Computed values

Task: estimate the RPA+ on r2SCAN's orbitals result for diffusion of interstitial Mg in corundum aluminium oxide (q = +2) (remark: this method missed its lab check).
Answer: migration barrier (in all three dimensions) 2.90 eV